- amorphous ternary oxide containing indium and gallium in a mole ratio of 3 to 1, O atom (bonded to 2 In and 1 Ga at 1.86 to 2.17 Å), quenched structure 4, no defects: HSE06 on r2SCAN geometries (remark: such values missed their lab check; a learned potential made the glass) ¹⁷O quadrupole coupling C_Q (eQV_zz/h) 5.81 MHz
- amorphous ternary oxide containing indium and zinc in a mole ratio of 1 to 5, O atom (bonded to 4 Zn at 1.93 to 2.00 Å) (the higher in coupling of 2 such), quenched structure 1, no defects: HSE06 on r2SCAN geometries (remark: such values missed their lab check; a learned potential made the glass; the sign means little, as η is near 1) ¹⁷O quadrupole coupling C_Q (eQV_zz/h) 1.65 MHz
- amorphous In-Ga-Zn-O (In:Ga:Zn = 2:1:1), O atom (bonded to 1 In, 1 Ga and 1 Zn; 2.83 Å from the defect) at an O vacancy (charge 0; the missing O was bonded to 4 In; nearest metals In at 1.9 Å, In at 2.2 Å, In at 2.6 Å, In at 2.7 Å and Zn at 3.2 Å): HSE06 on r2SCAN geometries (remark: such values missed their lab check; a learned potential made the glass) ¹⁷O quadrupole coupling C_Q (eQV_zz/h) 5.77 MHz
- amorphous In-Ga-Zn oxide (In:Ga:Zn = 2:1:2), O atom (bonded to 2 Ga and 1 Zn; 2.61 Å from the defect) at interstitial H (charge +1; as a hydroxyl; nearest metals Ga at 2.3 Å, Zn at 2.4 Å, Ga at 2.5 Å, Ga at 2.9 Å and In at 3.3 Å): LAK on r2SCAN geometries (remark: such values missed their lab check; a learned potential made the glass; includes a lasting rearrangement of the glass) ¹⁷O quadrupole coupling C_Q (eQV_zz/h) 4.99 MHz
- amorphous In-Ga-Zn-O (In:Ga:Zn = 3:2:1), O atom (bonded to 2 In and 1 Ga; 1.89 Å from the defect) at interstitial H (charge +1; as a hydroxyl; nearest metals Ga at 2.4 Å, In at 2.6 Å, Zn at 2.6 Å, Ga at 2.8 Å and In at 3.1 Å): LAK on r2SCAN geometries (remark: such values missed their lab check; a learned potential made the glass) ¹⁷O quadrupole coupling C_Q (eQV_zz/h) 3.68 MHz
- amorphous In-Ga-Zn-O (In:Ga:Zn = 1:1:2), O atom (bonded to 1 In, 1 Ga and 1 Zn at 1.83 to 2.10 Å), quenched structure 2, no defects: r2SCAN with semicore states (remark: such values missed their lab check; a learned potential made the glass; the sign means little, as η is near 1) ¹⁷O quadrupole coupling C_Q (eQV_zz/h) -3.80 MHz
- underdense amorphous InGaZnO4 of density 4.75 g/cm³, O atom (bonded to 1 In and 2 Zn; 3.71 Å from the defect) at an O vacancy holding two H (charge 0; as two H on metals; the missing O was bonded to 2 In, 1 Ga and 1 Zn; nearest metals Zn at 2.0 Å, Ga at 2.4 Å, In at 2.5 Å, In at 2.5 Å and Ga at 3.3 Å): HSE06 on r2SCAN geometries (remark: such values missed their lab check; a learned potential made the glass) ¹⁷O quadrupole coupling C_Q (eQV_zz/h) 4.56 MHz
- amorphous In-Ga-Zn oxide (In:Ga:Zn = 5:1:3), O atom (bonded to 2 In, 1 Ga and 1 Zn; 3.08 Å from the defect) at an O vacancy (charge 0; the missing O was bonded to 1 Ga and 2 Zn; nearest metals Ga at 1.6 Å, Zn at 1.7 Å, Zn at 1.7 Å, Zn at 3.0 Å and Zn at 3.2 Å): HSE06 on r2SCAN geometries (remark: such values missed their lab check; a learned potential made the glass) ¹⁷O quadrupole coupling C_Q (eQV_zz/h) 1.90 MHz
- am-Ga2O3, O atom (bonded to 3 Ga at 1.81 to 1.90 Å), quenched structure 4, no defects: HSE06 on r2SCAN geometries (remark: such values missed their lab check; a learned potential made the glass) ¹⁷O quadrupole coupling C_Q (eQV_zz/h) 5.37 MHz
- amorphous In-Ga-Zn-O (In:Ga:Zn = 1:3:2), O atom (bonded to 2 Ga and 1 Zn; 3.41 Å from the defect) at an O vacancy holding one H (charge -1; as H on metal; the missing O was bonded to 2 Ga and 1 Zn; nearest metals Zn at 1.2 Å, Ga at 1.8 Å, Ga at 2.2 Å, Zn at 3.1 Å and Zn at 3.6 Å): r2SCAN meta-GGA (remark: such values missed their lab check; a learned potential made the glass; metals trap two of the electrons, and in HSE06 such forms are almost never as stable as charge +1; includes a lasting rearrangement of the glass) ¹⁷O quadrupole coupling C_Q (eQV_zz/h) 4.92 MHz, quadrupolar asymmetry 0.50
- amorphous In-Zn oxide (In:Zn = 1:3), O atom (bonded to 4 Zn; 3.12 Å from the defect) at an O vacancy holding one H (charge -1; as H on metal; the missing O was bonded to 1 In and 3 Zn; nearest metals Zn at 1.5 Å, Zn at 1.8 Å, In at 2.0 Å, Zn at 2.5 Å and Zn at 3.1 Å): HSE06 on r2SCAN geometries (remark: such values missed their lab check; a learned potential made the glass; it may ionize in a larger cell; metals trap two of the electrons, and in HSE06 such forms are almost never as stable as charge +1) ¹⁷O quadrupole coupling C_Q (eQV_zz/h) -1.91 MHz
- am-In2O3, O atom (of a hydroxyl; neighbours In at 2.16 Å (which has 5 O), In at 2.33 Å (5 O), In at 2.34 Å (6 O); H at 0.967 Å; 0.97 Å from the defect) at interstitial H (charge +1; as a hydroxyl; nearest metals In at 2.7 Å, In at 2.7 Å, In at 2.7 Å, In at 2.8 Å and In at 2.9 Å): LAK on r2SCAN geometries (remark: such values missed their lab check; a learned potential made the glass) ¹⁷O quadrupole coupling C_Q (eQV_zz/h) -6.63 MHz, quadrupolar asymmetry 0.13
- amorphous In-Ga-Zn-O (In:Ga:Zn = 2:2:1), O atom (bonded to 2 In and 1 Ga; 2.53 Å from the defect) at interstitial H (charge +1; as a hydroxyl; nearest metals Ga at 2.4 Å, In at 2.5 Å, Ga at 2.5 Å, Zn at 2.6 Å and Ga at 2.9 Å): LAK on r2SCAN geometries (remark: such values missed their lab check; a learned potential made the glass) ¹⁷O quadrupole coupling C_Q (eQV_zz/h) 5.37 MHz
- amorphous Ga-Zn oxide (Ga:Zn = 5:1), O atom (bonded to 2 Ga and 1 Zn; 3.15 Å from the defect) at an O vacancy (charge +2; the missing O was bonded to 3 Ga; nearest metals Ga at 2.3 Å, Ga at 2.3 Å, Ga at 2.6 Å, Ga at 2.8 Å and Ga at 3.5 Å): LAK on r2SCAN geometries (remark: such values missed their lab check; a learned potential made the glass) ¹⁷O quadrupole coupling C_Q (eQV_zz/h) 3.85 MHz
- amorphous In-Ga-Zn-O (In:Ga:Zn = 3:1:2), O atom (bonded to 2 In, 1 Ga and 1 Zn; 3.09 Å from the defect) at interstitial H (charge -1; as H on metal; nearest metals Ga at 1.8 Å, In at 1.8 Å, Zn at 2.9 Å, In at 3.0 Å and In at 3.3 Å): HSE06 on r2SCAN geometries (remark: such values missed their lab check; a learned potential made the glass; usually not the lowest form at this charge) ¹⁷O quadrupole coupling C_Q (eQV_zz/h) -1.62 MHz
- amorphous In-Ga-Zn oxide (In:Ga:Zn = 4:1:1), O atom (bonded to 3 In and 1 Zn; 3.90 Å from the defect) at an O vacancy holding one H (charge +1; as H on metal; the missing O was bonded to 3 In and 1 Ga; nearest metals In at 2.2 Å, In at 2.2 Å, In at 2.3 Å, Ga at 2.4 Å and In at 3.1 Å): LAK on r2SCAN geometries (remark: such values missed their lab check; a learned potential made the glass) ¹⁷O quadrupole coupling C_Q (eQV_zz/h) 1.44 MHz